At the vdW-DF2 level, Ni(Ga) in chalcopyrite copper gallium selenide (site fraction 1/10) (remark: doubtful: the moment doesn't fit the electron count, so bands are partly filled on this k-mesh) shows a total spin moment per cell of 2.185 μB and a largest local magnetic moment (spin contribution) of 0.977 μB.